Calculated properties

1. hexagonal ReB2: r2SCAN with spin–orbit coupling (remark: not checked against measurements) squared Drude plasma frequency (ħω_p)² along a 19.9 eV², c-axis Drude plasma energy squared 72.4 eV²